Computed values

Formula & Space group & System & Functional & Local magnetic moment on O [Bohr magnetons] \\
\hline
cubic nickel (Ni) & No. 225 & atomic oxygen adsorbed on the (111) surface, fcc-bound O at the foot of the A step (1 Ni_terrace, 2 Ni_foot), unreconstructed (557) vicinal with 12.0 Å wide terraces, step coverage 1 O per 7.3 Å & GGA-PBEsol & 0.1 \\